hydrogen-free silicon oxycarbide glass with 9 atomic percent carbon (simulated as Si42C10O64), reaction Si-C + HCl → Si-Cl + H-C of one molecule with one Si-C bond, site: 1.88 Å Si–C bond selected for low product energy, Si coordinated by 3 O and 1 C, leaving C by 4 Si, angles to the bond 108°, 110° and 128° by transition-state theory on r2SCAN+rVV10 (remark: not checked against measurements; the glass is a bond-switching model; other bonds change too; the highest of 2 saddles; no tunnelling or back reaction) -> log10 of the pre-exponential factor in s⁻¹ at 900 °C, including the zero-point contribution 11.6
BPSG with an atomic ratio B:P:Si = 3:2:14 (modeled as Si28B6P4O75), reaction Si-O + CH3OH → Si-OCH3 + H-O of one molecule with one Si-O bond, representative scissile bond of 1.62 Å, attacked Si center 4-fold coordinated by O, departing O 2-fold by Si with a bond angle of 143° by transition-state theory on r2SCAN+rVV10 (remark: not checked against measurements; the glass is a bond-switching model; no tunnelling or back reaction) -> log10 of the pre-exponential factor in s⁻¹ at 25 °C, including the zero-point contribution 14.1, intrinsic rate constant at 400 °C with the molecule in place at the bond (log10 of the value in s⁻¹) 1.5, log₁₀ k_eff (effective rate per bond in s⁻¹, equilibrium with 1 bar gas, 400 °C) -8.2, log10 of the pre-exponential factor in s⁻¹ at 400 °C, including the zero-point contribution 13.1, intrinsic rate constant at 900 °C with the molecule in place at the bond (log10 of the value in s⁻¹) 6.1, log₁₀ k_eff (effective rate per bond in s⁻¹, equilibrium with 1 bar gas, 900 °C) -3.0